Zn₆S₅Se (C2/m)
functional: r2SCAN
mean distance from the Zn site to its 6 nearest neighbours: 2.554 Å

Zn3Sn2Te5 (C2/m)
functional: r2SCAN
mean distance from the Zn site to its 6 nearest neighbours: 2.948 Å

NiZn₅O₆ (C2/m)
functional: r2SCAN
mean distance from the Zn site to its 6 nearest neighbours: 2.130 Å

Sn₃ZnPb₂S₆ (C2/m)
functional: PBEsol
mean distance from the Zn site to its 6 nearest neighbours: 2.656 Å

thortveitite-type Zn₂P₂O₇
functional: HSE06
mean distance from the Zn site to its 6 nearest neighbours: 2.143 Å

ZnGa2S4 (C2/m)
functional: rVV10
mean distance from the Zn site to its 6 nearest neighbours: 2.517 Å